Crystal & Space group & Case & Theory & Remark & Result \\
\hline
CaMn2Sn2 & I4/mmm & - & PET-OMat-S (machine-learned potential) & not the ground state; doubtful: it relaxed to a cell whose proportions differ from the given one's by over 8% & Voigt–Reuss–Hill shear modulus 19.62 GPa; Hill-averaged Young's modulus 50.28 GPa; VRH Poisson's ratio 0.281; aggregate compressional wave velocity V$_P$ 3.419 km/s; shear sound speed (polycrystalline) 1.886 km/s; θ$_D$ from elastic constants 219.0 K \\
ZrSn$_2$S$_6$ & P-3m1, #164 & - & rev-vdW-DF2 & - & Voigt–Reuss–Hill shear modulus 23.14 GPa; Hill-averaged Young's modulus 57.03 GPa; elastic tensor component C$_{11}$ 126.5 GPa; elastic tensor component C$_{12}$ 30.53 GPa; elastic tensor component C$_{13}$ 11.78 GPa \\
Au5Pt & P-62m & - & EAM (force field) & - & Voigt–Reuss–Hill shear modulus 29.28 GPa; Hill-averaged Young's modulus 83.00 GPa; elastic tensor component C$_{11}$ 210.1 GPa; elastic tensor component C$_{12}$ 154.9 GPa; elastic tensor component C$_{13}$ 133.2 GPa; elastic tensor component C$_{33}$ 240.0 GPa \\
Ti$_3$VAl$_2$N$_2$ & P-3m1, #164 & ordered, space group P-3m1, 17% unlike pairs & MACE-MPA-0 (machine-learned potential) & - & Voigt–Reuss–Hill shear modulus 112.1 GPa; Hill-averaged Young's modulus 276.4 GPa; ω$_{max}$(Γ) of the simulation cell 561.3 cm⁻¹; ΔE vs. P3m1 order 0.577 meV atom⁻¹; VRH Poisson's ratio 0.233; aggregate compressional wave velocity V$_P$ 8.480 km/s \\